Simulation summary

Compound, Case, Functional, Remark, Core-level C 1s binding-energy shift (relative to C bonded to 3 H and Sn in gaseous SnMe4) [eV]
hydroxylated wurtzite ZnO(0001) surface with 5.6 OH per nm² in bridge sites, "C atom (in C2H7OSn; bonded to 3 H and Sn; one of 2 alike) of the adsorbed product of the step O-SnMe3* + H2O → O-SnMe2(OH)* + CH4 (earlier: SnMe4 binds at O-H and loses Me as CH4), coverage = 0.92/nm2", HSE06 ΔSCF on r2SCAN+rVV10 geometries, not checked against measurements; the slab has an unscreened polarization field; the product may have lower forms, -1.55